When Ca1 Cr1 F6 (space group R-3m) is calculated with optB88-vdW+U, the total magnetic moment per atom is 0.25 Bohr magnetons per atom.

We ran PBEsol on Sr2Ti2O5 (space group Pmmm) (on the lattice of Ba2Ti2O5) (remark: doubtful) and found that its total magnetic moment per atom is 0.05 Bohr magnetons per atom.